Computed values

Formula; System; Method; Remark; Ir 4f7/2 BE (vs. E_F, one-point calibration to experiment) [eV]; XPS chemical shift of Ir 4f7/2 from the substrate component [eV]
0.25 ML O(fcc)/Ir(111)-(2×2); "surface Ir atom (bonded to 9 Ir, and to Cl and Ta of the adsorbate; 1.2 Å below the adsorbate-free surface's top heavy atom) beside reacted TaCl5 (split into Cl4Ta (on Ir and O) and Cl (on Ir)), coverage 0.98 × 10¹⁴ cm⁻²"; RPBE ΔSCF on r2SCAN+rVV10 geometries; "its lab check passed, but had no case like this; other products may be lower"; 60.64; -0.16